DFT results

Ni3Al (space group Pm-3m), He trapped at a vacancy of Ni, He next to 4 Al and 8 Ni, including the vacancy's formation, He taken from He gas, removed Ni referred to the pure element
functional: r²SCAN
remark: not checked against measurements; run without spin, though r2SCAN would give the crystal moments
solution energy without ZPE correction: 3.75 eV
zero-point-corrected energy of solution ΔE<sub>sol</sub>: 3.83 eV

interstitially incorporated Ni in amorphous GeO<sub>2</sub>, charge 0, mean over cells' lowest sites
functional: DD-PBE0 on r²SCAN geometries
remark: not checked against measurements; a learned potential made the glass
solution energy relative to an isolated Ni atom: -3.11 eV